compound & space group & case & theory & remark & result \\
\hline
yttrium fluoride & P63/m, #176 & valence-band holes & r²SCAN + spin-orbit coupling & - & Seebeck coefficient at 600 K (doping 1e+18 per cm³) 811 μV/K; Seebeck coefficient at 600 K (doping 1e+19 per cm³) 613 μV/K; Seebeck coefficient at 600 K (doping 1e+20 per cm³) 415 μV/K; Seebeck coefficient at 600 K (doping 1e+21 per cm³) 224 μV/K \\
AgCuHgS4Si & I-4, #82 & negative charge carriers (e⁻) & HSE06 + spin-orbit coupling & - & Seebeck coefficient at 600 K (doping 1e+18 per cm³) -390 μV/K; Seebeck coefficient at 600 K (doping 1e+19 per cm³) -202 μV/K; Seebeck coefficient at 600 K (doping 1e+20 per cm³) -77 μV/K \\
2H-silicon carbide & - & valence-band holes & HSE06 + spin-orbit coupling & - & Seebeck coefficient at 600 K (doping 1e+18 per cm³) 670 μV/K; Seebeck coefficient at 600 K (doping 1e+19 per cm³) 472 μV/K; Seebeck coefficient at 600 K (doping 1e+20 per cm³) 278 μV/K; Seebeck coefficient at 600 K (doping 1e+21 per cm³) 113 μV/K \\
MgCdO2 & Cm & electrons & r²SCAN + spin-orbit coupling & - & Seebeck coefficient at 600 K (doping 1e+18 per cm³) -418 μV/K; Seebeck coefficient at 600 K (doping 1e+19 per cm³) -227 μV/K; Seebeck coefficient at 600 K (doping 1e+20 per cm³) -79 μV/K \\
O5Sn2Zn & Cmcm, #63 & valence-band holes & HSE06 + spin-orbit coupling & - & Seebeck coefficient at 600 K (doping 1e+18 per cm³) 753 μV/K; Seebeck coefficient at 600 K (doping 1e+19 per cm³) 555 μV/K; Seebeck coefficient at 600 K (doping 1e+20 per cm³) 356 μV/K; Seebeck coefficient at 600 K (doping 1e+21 per cm³) 160 μV/K \\
Bi2La4O9 & P1, #1 & negative charge carriers (e⁻) & HSE06 + spin-orbit coupling & - & Seebeck coefficient at 600 K (doping 1e+18 per cm³) -643 μV/K; Seebeck coefficient at 600 K (doping 1e+19 per cm³) -446 μV/K; Seebeck coefficient at 600 K (doping 1e+20 per cm³) -252 μV/K; Seebeck coefficient at 600 K (doping 1e+21 per cm³) -87 μV/K \\
celestine (strontium sulfate) & - & negative charge carriers (e⁻) & HSE06 + spin-orbit coupling & - & Seebeck coefficient at 600 K (doping 1e+18 per cm³) -489 μV/K; Seebeck coefficient at 600 K (doping 1e+19 per cm³) -293 μV/K; Seebeck coefficient at 600 K (doping 1e+20 per cm³) -120 μV/K \\
potassium yttrium pyrophosphate & Cmcm, #63 & valence-band holes & r²SCAN + spin-orbit coupling & - & Seebeck coefficient at 600 K (doping 1e+18 per cm³) 793 μV/K; Seebeck coefficient at 600 K (doping 1e+19 per cm³) 595 μV/K; Seebeck coefficient at 600 K (doping 1e+20 per cm³) 398 μV/K; Seebeck coefficient at 600 K (doping 1e+21 per cm³) 210 μV/K \\
aluminum arsenate & I-4, #82 & negative charge carriers (e⁻) & r²SCAN + spin-orbit coupling & - & Seebeck coefficient at 600 K (doping 1e+18 per cm³) -509 μV/K; Seebeck coefficient at 600 K (doping 1e+19 per cm³) -313 μV/K; Seebeck coefficient at 600 K (doping 1e+20 per cm³) -135 μV/K \\
TlHCO2 & Pnna & electrons & r²SCAN + spin-orbit coupling & - & Seebeck coefficient at 600 K (doping 1e+18 per cm³) -618 μV/K; Seebeck coefficient at 600 K (doping 1e+19 per cm³) -422 μV/K; Seebeck coefficient at 600 K (doping 1e+20 per cm³) -239 μV/K; Seebeck coefficient at 600 K (doping 1e+21 per cm³) -98 μV/K \\
Sr5Sn2P6 & Pbam & holes & HSE06 + spin-orbit coupling & - & Seebeck coefficient at 600 K (doping 1e+18 per cm³) 618 μV/K; Seebeck coefficient at 600 K (doping 1e+19 per cm³) 419 μV/K; Seebeck coefficient at 600 K (doping 1e+20 per cm³) 222 μV/K; Seebeck coefficient at 600 K (doping 1e+21 per cm³) 51 μV/K \\
antimony trisulfide & P-1, #2 & valence-band holes & r²SCAN + spin-orbit coupling & - & Seebeck coefficient at 600 K (doping 1e+18 per cm³) 656 μV/K; Seebeck coefficient at 600 K (doping 1e+19 per cm³) 458 μV/K; Seebeck coefficient at 600 K (doping 1e+20 per cm³) 263 μV/K; Seebeck coefficient at 600 K (doping 1e+21 per cm³) 96 μV/K \\
N2Sr6Te3 & I4/mmm, #139 & valence-band holes & HSE06 + spin-orbit coupling & - & Seebeck coefficient at 600 K (doping 1e+18 per cm³) 701 μV/K; Seebeck coefficient at 600 K (doping 1e+19 per cm³) 503 μV/K; Seebeck coefficient at 600 K (doping 1e+20 per cm³) 310 μV/K; Seebeck coefficient at 600 K (doping 1e+21 per cm³) 142 μV/K \\
cubic potassium hexafluorosilicate & - & valence-band holes & r²SCAN + spin-orbit coupling & The holes are so heavy that they may hop rather than move in bands, which the calculation assumes & Seebeck coefficient at 600 K (doping 1e+18 per cm³) 896 μV/K; Seebeck coefficient at 600 K (doping 1e+19 per cm³) 697 μV/K; Seebeck coefficient at 600 K (doping 1e+20 per cm³) 499 μV/K; Seebeck coefficient at 600 K (doping 1e+21 per cm³) 300 μV/K \\
Mg2O8Ti3 & P63mc, #186 & valence-band holes & r²SCAN + spin-orbit coupling & The holes are so heavy that they may hop rather than move in bands, which the calculation assumes & Seebeck coefficient at 600 K (doping 1e+18 per cm³) 876 μV/K; Seebeck coefficient at 600 K (doping 1e+19 per cm³) 678 μV/K; Seebeck coefficient at 600 K (doping 1e+20 per cm³) 480 μV/K; Seebeck coefficient at 600 K (doping 1e+21 per cm³) 281 μV/K \\
KO8P2Sb & R-3, #148 & negative charge carriers (e⁻) & r²SCAN + spin-orbit coupling & - & Seebeck coefficient at 600 K (doping 1e+18 per cm³) -585 μV/K; Seebeck coefficient at 600 K (doping 1e+19 per cm³) -388 μV/K; Seebeck coefficient at 600 K (doping 1e+20 per cm³) -199 μV/K; Seebeck coefficient at 600 K (doping 1e+21 per cm³) -49 μV/K \\